First-principles data

## LaMg3Al8 (P3m1)
r2SCAN results
interband ε_2 at 0.5 eV: 174
interband ε_2 at 0.75 eV: 126
interband ε_2 at 1 eV: 87
interband ε_2 at 1.25 eV: 55
interband ε_2 at 1.5 eV: 44
interband ε_2 at 2 eV: 32

## TlPbBr2Cl (Cmcm)
r²SCAN+rVV10 shifted to the HSE06 gap results
index of refraction along a at a wavelength of 589 nm: 2.37
index of refraction along b at a wavelength of 589 nm: 2.30
refractive index n_c at 589 nm: 2.23

## monoclinic RhIr3Ge4 (#6)
r2SCAN results
⟨q_Bader⟩(Rh): -0.36 e
⟨q_Bader⟩(Ir): -0.64 e
⟨q_Bader⟩(Ge): 0.57 e

## tetragonal EuPtGe3 (#107)
r2SCAN results
reflectance (λ = 450 nm): 50 %
reflectance (λ = 550 nm): 50 %
reflectance (λ = 633 nm): 54 %
reflectance (λ = 650 nm): 55 %

## monoclinic La3Mg2Cu4 (#12)
r2SCAN results
elastic constant C46: -5.7 GPa

## orthorhombic Sr6AsS4 (#63)
HSE06 results
calculated VBM–CBM gap: 0.20 eV

## tetragonal YPt5Sb (#123)
r2SCAN results
5p orbital population per Sb atom (occupied states): 3.3
Sb 5p-band center vs. E_F (occupied states): -5.20 eV

## monoclinic Ag4CuPd3O8 (#12)
r2SCAN results
μ_0M_s: 0.026 T
spin polarization P at the Fermi energy: -21 %